DFT results

## amorphous form of InGaZnO$_4$, In atom (bonded to 5 O; to 6 O without the defect; 2.23 Å from the defect) at an O vacancy (charge +2; the missing O was bonded to 2 In and 1 Zn; nearest metals In at 2.2 Å, Ga at 2.4 Å, Zn at 2.7 Å, Ga at 3.0 Å and In at 3.0 Å)
LAK on r2SCAN geometries results
remark: such values missed their lab check, which had only other elements; a learned potential made the glass
¹¹⁵In quadrupole coupling C_Q (eQV_zz/h): -201 MHz